DFT results

Compound & Space group & Functional & Remark & Formation energy [eV per atom] & lab value \\
\hline
Ni-Mo compound Ni$_2$Mo & P6$_3$/mmc, #194 & RPBE & doubtful: it includes the strain energy of another functional's geometry & 0.01 & - \\
Au-Ag-In compound AuAg$_2$In & P$\bar{6}$m2, #187 & GGA-PBE & - & 0.02 & - \\
Mn-W-Sn compound MnWSn & P6$_3$/mmc, #194 & SevenNet-0 (machine-learned potential) & - & 0.54 & - \\
tantalum boride (Ta$_2$B) & I4/mcm, #140 & GGA-PBE & doubtful: it includes the strain energy of another functional's geometry & -0.52 & - \\
Li-Au-Cu-Tl compound LiAuCuTl & F$\bar{4}$3m, #216 & PET-OMat-S (machine-learned potential) & - & -0.16 & - \\
Ba$_2$GdSbO$_6$ double perovskite & - & GGA-PBE & - & -2.65 & - \\
fluorite CaF$_2$ & - & SevenNet-l3i5+D3(BJ) (machine-learned potential) & - & -4.05 & formation enthalpy -1228 kJ/mol (fluorite, 298.15 K) \\
hafnium tantalum aluminum carbide (HfTa$_3$Al$_2$C$_2$) & P3m1, #156 & GGA-PBEsol & doubtful: it includes the strain energy of another functional's geometry & -0.62 & - \\